Computed values

amorphous In-Ga mixed oxide with a molar In-to-Ga ratio of 3:1, O atom (bonded to 1 In and 2 Ga at 1.90 to 2.12 Å), no defects, quench #1 / LAK on r2SCAN geometries (remark: such values missed their lab check; a learned potential made the glass) / NQCC C_Q for ¹⁷O: 4.43 MHz
amorphous In-Zn mixed oxide with a molar In-to-Zn ratio of 1:1, O atom (bonded to 3 In and 1 Zn; 2.73 Å from the defect) at an O vacancy holding one H (charge -1; as H on metal; the missing O was bonded to 4 In; nearest metals In at 1.9 Å, In at 2.1 Å, In at 2.3 Å, In at 2.6 Å and Zn at 3.1 Å) / DFT-r2SCAN (remark: such values missed their lab check; a learned potential made the glass; it may ionize in a larger cell; metals trap two of the electrons, and in HSE06 such forms are almost never as stable as charge +1) / NQCC C_Q for ¹⁷O: 1.99 MHz / EFG asymmetry parameter η: 0.36
a-InGaZnO (In:Ga:Zn = 2:1:3), O atom (bonded to 1 In and 3 Zn; 2.47 Å from the defect) at an O vacancy (charge +2; the missing O was bonded to 1 In, 1 Ga and 2 Zn; nearest metals Zn at 2.1 Å, Zn at 2.2 Å, In at 2.4 Å, Ga at 2.5 Å and In at 3.0 Å) / LAK on r2SCAN geometries (remark: such values missed their lab check; a learned potential made the glass) / NQCC C_Q for ¹⁷O: 1.37 MHz
a-InGaZnO (In:Ga:Zn = 1:1:4), O atom (bonded to 1 Ga and 3 Zn at 1.85 to 2.03 Å), no defects, quench #4 / LAK on r2SCAN geometries (remark: such values missed their lab check; a learned potential made the glass) / NQCC C_Q for ¹⁷O: -3.18 MHz
a-InGaZnO (In:Ga:Zn = 1:2:1), O atom (bonded to 3 Ga; 2.95 Å from the defect) at an O vacancy (charge +2; the missing O was bonded to 2 Ga and 1 Zn; nearest metals Zn at 2.1 Å, Ga at 2.7 Å, Ga at 2.9 Å, Ga at 3.3 Å and Ga at 3.3 Å) / LAK on r2SCAN geometries (remark: such values missed their lab check; a learned potential made the glass; includes a lasting rearrangement of the glass) / NQCC C_Q for ¹⁷O: 5.44 MHz
amorphous InGaZnO4, O atom (bonded to 2 In and 1 Ga; 3.63 Å from the defect) at an O vacancy (charge +2; the missing O was bonded to 1 Ga and 2 Zn; nearest metals Zn at 2.6 Å, Zn at 2.8 Å, Zn at 2.9 Å, Ga at 2.9 Å and Ga at 3.5 Å) / LAK on r2SCAN geometries (remark: such values missed their lab check; a learned potential made the glass) / NQCC C_Q for ¹⁷O: 4.98 MHz
amorphous In-Ga-Zn oxide (In:Ga:Zn = 5:1:3), O atom (bonded to 2 In and 2 Zn; 2.82 Å from the defect) at an O vacancy holding one H (charge +1; as H on metal; the missing O was bonded to 3 In and 1 Ga; nearest metals Ga at 1.8 Å, In at 2.2 Å, In at 2.3 Å, In at 2.3 Å and In at 3.4 Å) / DFT-r2SCAN (remark: such values missed their lab check; a learned potential made the glass; the sign means little, as η is near 1) / NQCC C_Q for ¹⁷O: 2.41 MHz / EFG asymmetry parameter η: 0.94
amorphous In-Ga-Zn oxide (In:Ga:Zn = 1:3:2), O atom (bonded to 2 Ga and 2 Zn; 3.20 Å from the defect) at an O vacancy (charge +2; the missing O was bonded to 1 In, 1 Ga and 1 Zn; nearest metals Zn at 2.4 Å, In at 2.5 Å, Ga at 2.8 Å, Zn at 3.1 Å and Zn at 3.3 Å) / DFT-r2SCAN (remark: such values missed their lab check; a learned potential made the glass) / NQCC C_Q for ¹⁷O: 2.07 MHz / EFG asymmetry parameter η: 0.54
amorphous In-Zn mixed oxide with a molar In-to-Zn ratio of 1:5, O atom (bonded to 3 Zn; 3.47 Å from the defect) at an O vacancy (charge 0; the missing O was bonded to 1 In and 3 Zn; nearest metals Zn at 1.7 Å, Zn at 1.8 Å, Zn at 2.1 Å, In at 2.2 Å and Zn at 2.9 Å) / DFT-r2SCAN (remark: such values missed their lab check; a learned potential made the glass; it may ionize in a larger cell) / NQCC C_Q for ¹⁷O: 4.14 MHz / EFG asymmetry parameter η: 0.53
amorphous Ga-Zn oxide (Ga:Zn = 1:1), O atom (bonded to 2 Ga and 1 Zn at 1.86 to 1.96 Å) (the lower in coupling of 2 such), defect-free, quenched sample 1 / LAK on r2SCAN geometries (remark: such values missed their lab check; a learned potential made the glass) / NQCC C_Q for ¹⁷O: 5.66 MHz
amorphous Ga-Zn mixed oxide with a molar Ga-to-Zn ratio of 5:1, O atom (bonded to 3 Ga; 3.03 Å from the defect) at interstitial H (charge -1; as a hydroxyl; nearest metals Ga at 2.6 Å, Zn at 2.7 Å, Ga at 3.1 Å, Ga at 3.2 Å and Ga at 3.3 Å) / LAK on r2SCAN geometries (remark: such values missed their lab check; a learned potential made the glass; metals trap two of the electrons, and in HSE06 such forms are almost never as stable as charge +1; includes a lasting rearrangement of the glass) / NQCC C_Q for ¹⁷O: 4.02 MHz
a-InGaZnO (In:Ga:Zn = 2:1:2), O atom (bonded to 3 In and 1 Ga at 1.94 to 2.49 Å), no defects, quench #2 / r2SCAN with semicore states (remark: such values missed their lab check; a learned potential made the glass) / NQCC C_Q for ¹⁷O: 2.74 MHz